formula  space group  theory  ground-state direct-exciton binding energy [eV]  lowest dipole-allowed exciton energy [eV]  real part of the complex refractive index at 589 nm with excitonic effects
tetragonal Li2 Na1 O4 V1  No. 121  HSE06+BSE  2.496  3.426  1.864